The band of the torsion of OH bonded to Si (mixed with the wag of NH2 bonded to N and Ru; one mode per cell) at the reacting site after the step O-Ru(EtCp)* + N2H4 → O-Ru(NHNH2)* + EtCpH (earlier: Ru(EtCp)(dmpd) binds at O-H and loses dmpd as Hdmpd; dmpd = 2,4-dimethylpentadienyl) on (101) surface of α-cristobalite SiO2 with 4.9 Q³ silanols/nm² (1.6 nm² per periodic cell) was studied in rev-vdW-DF2 (remark: not checked against measurements; the product may have lower forms), where its IR intensity per cell with the field normal to the surface equals 5.5 km/mol.